DFT results

Crystal	Symmetry	Functional	Result
InBF4	Pnma	DFT-r2SCAN	strongest Raman line 762 cm-1; strongest Raman line percent of area 64; strongest Raman line efficiency 21 ×10⁻⁹ per cm per sr; total Raman efficiency 33 ×10⁻⁹ per cm per sr; mean electronic permittivity 2.49
rhombohedral LiYSe2	R-3m, No. 166	DFT-r2SCAN	mean on site force constant (Li) 14 N/m; mean on site force constant (Y) 126 N/m; mean on site force constant (Se) 90 N/m